Calculated properties

Ti3Co3GeSi2 (space group P-62m) (ε_biax = +0.8% in the (0001) plane) was studied in MACE-MPA-0 (machine-learned potential), where its average volume per atom equals 13.3 Å³ per atom.